Computed values

At the DFT-r2SCAN level, Co₂Sb₃ (R3̄c, No. 167) shows a logarithmic volume derivative of the magnetic moment of 4.45 and a hydrostatic bulk modulus of 111 GPa. At the r²SCAN+rVV10 level, Tl₃La₂PmS₆ (C2/m, No. 12) shows an effective hole mass along the ab-plane normal of 0.27 m_0, a hole effective mass along the b axis of 0.58 m_0 and a hole mass along the a-axis of 0.58 m_0. According to DFT-r2SCAN, LaCdB₅O₁₀ (P2₁/c, No. 14) has an electron effective mass for density of states calculations of 3.0 m_0, an effective density of states for electrons at T = 300 K of 1.3e+20 cm⁻³, a CB1–CB2 separation of 0.00 eV, a valence-band hole effective mass of 11 m_0, a density of states effective mass of holes of 9.5 m_0 and a valence-band effective DOS at 300 K of 7.4e+20 cm⁻³. At the r²SCAN+rVV10 level, SnGe₂Br₆ (P3̄m1, No. 164) shows an effective mass of conduction electrons within the a–b plane of 0.32 m_0 and an electron m* (∥ c) of 9.6 m_0. At the r²SCAN+rVV10 shifted to the HSE06 gap level, Ag₂InSbS₄ (Pmn2₁, No. 31) shows a zero-frequency electronic refractive index of 2.79, an optical dielectric constant of 7.79, a n(589 nm) of 3.22, a Δn(λ → ∞) of 0.665, an optical anisotropy Δn (589 nm) of 1.171 and a direct absorption edge (α = 1 μm⁻¹) of 2.37 eV. According to DFT-r2SCAN, Ca4MgSi2N6 (Fddd) has an electron effective mass for density of states calculations of 0.53 m_0, an effective density of states for electrons at T = 300 K of 9.6e+18 cm⁻³, a CB1–CB2 separation of 0.00 eV, a valence-band hole effective mass of 1.6 m_0, a density of states effective mass of holes of 4.3 m_0 and a valence-band effective DOS at 300 K of 2.2e+20 cm⁻³. At the DFT-r2SCAN level, MgCoNiSn (F4̄3m, No. 216) shows a reflectance trough wavelength of 570 nm and a reflectivity at the dip wavelength of 41 %. According to DFT-r2SCAN, TaSiP (P4/nmm, No. 129) has a cell volume per atom of 15.1 Å^3/atom. At the r²SCAN+U level, Ca₂TaWO₆ (P2₁/m, No. 11) shows a magnitude of the spin contribution to the tungsten magnetic moment in the presence of SOC of 1.33 μ_B. At the DFT-r2SCAN level, β-quartz GeO2 (P6222) shows an effective mass of conduction electrons within the a–b plane of 0.42 m_0 and an electron m* (∥ c) of 0.38 m_0. According to r²SCAN+rVV10, TiTe₃ (P2₁/m, No. 11) (remark: metallic, and in good metals electrons carry most of the heat) has a K/μ of 2.11, a longitudinal sound velocity of 2.94 km s⁻¹, a shear-wave speed cs of 1.58 km s⁻¹, a mean sound velocity vm of 1.77 km s⁻¹, a Debye temperature θD of 175 K and a glass limit of κ_lat of 0.38 W/(m·K). At the DFT-r2SCAN level, BaMnH₉ (P6₃/mmc, No. 194) shows a me* of 1.40 m_0. At the DFT-r2SCAN level, CaHgPb (P6₃/mmc, No. 194) shows a number of electrons in occupied 5d states per Hg atom of 9.9, an occupied Hg 5d band centre relative to EF of -7.94 eV, a number of electrons in occupied 6s states per Pb atom of 1.8, an occupied Pb 6s band centre relative to EF of -9.04 eV, a number of electrons in occupied 6p states per Pb atom of 3.9 and an occupied Pb 6p band centre relative to EF of -2.31 eV. At the r²SCAN+rVV10 level, C₁₃H₂₄ClNO (P1̄, No. 2) shows a principal component of the electric field gradient at the oxygen site of -13.9 ×10²¹ V/m², an electric field gradient asymmetry η at the oxygen nucleus of 0.85, an O quadrupolar coupling constant CQ (absolute value) of 8.63 MHz, a max. NQR freq. (O) of 2.34 MHz, a principal component of the electric field gradient at the nitrogen site of -0.45 ×10²¹ V/m² and an electric field gradient asymmetry η at the nitrogen nucleus of 0.92. At the DFT-r2SCAN level, PdGaSb (F4̄3m, No. 216) (remark: metallic, and in good metals electrons carry most of the heat) shows a K/μ of 6.42, a longitudinal sound velocity of 3.85 km s⁻¹, a shear-wave speed cs of 1.38 km s⁻¹, a mean sound velocity vm of 1.57 km s⁻¹, a Debye temperature θD of 171 K and a glass limit of κ_lat of 0.49 W/(m·K). At the r²SCAN + SOC level, CuCNH₂S₂ (P2₁2₁2₁, No. 19) shows a spin splitting of the valence band of 6 meV, a coefficient α of the SOC-induced valence-band spin splitting of 0.08 eV Å and a spin splitting of the conduction band of 2 meV. At the DFT-r2SCAN level, DyCuGe (P63mc) (remark: metallic, and in good metals electrons carry most of the heat) shows an electronic part of the thermal conductivity at 300 K derived from the electrical resistivity via the W–F law of 20 W/(m·K), a K/μ of 1.64, a longitudinal sound velocity of 4.36 km s⁻¹, a shear-wave speed cs of 2.53 km s⁻¹, a mean sound velocity vm of 2.81 km s⁻¹, a Debye temperature θD of 315 K and a glass limit of κ_lat of 0.74 W/(m·K). According to DFT-HSE06, BaPaTaO6 (P-31c) has a calculated lowest direct bandgap of 5.40 eV, a calculated Eg^SOC of 5.03 eV and a calculated lowest direct bandgap including spin-orbit interaction of 5.06 eV. At the DFT-r2SCAN level, Ba3O2(AsO4) (Cmc21) shows a spin splitting between the valence band edges of 0.45 eV and an energy separation between the spin-up and spin-down conduction band minima of 3.11 eV. At the r²SCAN+U shifted to the HSE06 gap level, PbCrSbO₆ (P3̄1c, No. 163) shows a zero-frequency electronic refractive index of 2.32, an optical dielectric constant of 5.38, a n(589 nm) of 2.51, a Δn(λ → ∞) of 0.090, an optical anisotropy Δn (589 nm) of 0.016 and a direct absorption edge (α = 1 μm⁻¹) of 1.60 eV. According to DFT-r2SCAN, Mn4AuSiC2 (P-6m2) has a nearest-neighbour bond length d(Mn–C) of 1.97 Å, a nearest-neighbour bond length d(Mn–Si) of 2.52 Å and a nearest-neighbour bond length d(Mn–Au) of 2.78 Å. According to DFT-r2SCAN, BaGe4O9 (P321) has a K/μ of 2.02, a longitudinal sound velocity of 5.68 km s⁻¹, a shear-wave speed cs of 3.10 km s⁻¹, a mean sound velocity vm of 3.46 km s⁻¹, a Debye temperature θD of 435 K and a glass limit of κ_lat of 1.2 W/(m·K). According to DFT-r2SCAN, WPt₆Au (P4/mmm, No. 123) has a N(EF) of 0.63 per eV per atom. At the DFT-r2SCAN level, LaNi₂Cu₂ (I4/mmm, No. 139) shows an average Bader volume per La atom of 20.3 Å^3, an average Bader volume per Ni atom of 15.0 Å^3 and an average Bader volume per Cu atom of 14.5 Å^3.